Computed values

Crystal & Space group & System & Method & Result \\
\hline
rhombohedral Li₃YNi₈ & R3m, #160 & - & r²SCAN & shear modulus 61 GPa; Young's modulus E 156 GPa \\
Zr5InBi3 & P63/mcm & (11-22) surface & r²SCAN & surface energy σ 1.09 J/m2 \\
orthorhombic HfTi₄N₆ & Cmcm, #63 & - & LDA & total magnetic moment per atom 0.00 Bohr magnetons per atom \\
orthorhombic KLa₂CuSe₄ & Cmcm, #63 & V_Cu & r²SCAN+rVV10, against HSE06's band edges & acceptor transition level relative to the valence band maximum 0.51 eV; deepest defect energy level (above the VBM or below the CBM, whichever is closer) 0.51 eV \\
tetragonal SrCa₂BN₃ & P4/mmm, #123 & - & HSE06 & calculated bandgap energy 0.91 eV \\
orthorhombic CuCdIn & Fmmm, #69 & - & r²SCAN & ρ_calc 8.55 g/cm³; decomposition energy (negative if stable) 47 meV/atom; cohesive energy of the solid 2.45 eV per atom; DOS(E_F) 0.28 per eV per atom \\
Na2ZnS2 & Ibam & - & HSE06 & calculated bandgap energy 3.57 eV \\
tetragonal YFe₂Ge₂ & I4/mmm, #139 & - & r²SCAN & total magnetic moment per atom 1.06 Bohr magnetons per atom \\
orthorhombic ZrIrP & Pnma, #62 & - & r²SCAN & bulk modulus 232 GPa \\
orthorhombic KSnBr₃ & Pnma, #62 & - & r²SCAN+rVV10 & ρ_calc 4.14 g/cm³; decomposition energy (negative if stable) 4 meV/atom; cohesive energy of the solid 3.07 eV per atom \\
orthorhombic TaSn & Immm, #71 & (011) facet & r²SCAN & surface energy σ 0.59 J/m2 \\
Rb3AgSi4 & Pmmn & - & r²SCAN & total magnetic moment per atom 0.00 Bohr magnetons per atom \\